Computed values

* clean Si(100)-p(2×2) asymmetric-dimer surface after addition of 13.5 F/nm², one impact of a neutral 35 eV Ar atom, normal incidence, b(F) = 0.72 Å and b(Si) = 1.81 Å, with F 1.0 Å above and Si 0.2 Å below the top, Ts = 0 K: r2SCAN (remark: not checked against measurements; one trajectory, not a mean) total-energy difference, final state (relaxed slab, departed species at rest) minus initial state (undisturbed slab, free projectile) 5.68 eV